formula; space group; case; theory; remark; strain energy [meV/atom]; average of the two in-plane principal stresses (tension taken as positive) [GPa]
D019 WCo3; #194; -2.4% (0001) biaxial strain; HSE06 hybrid DFT; doubtful; 28.30; -17.64
zircon scandium vanadate; -; +3% biaxial strain in (001), no Poisson relaxation; r2SCAN meta-GGA; -; 20.13; 8.694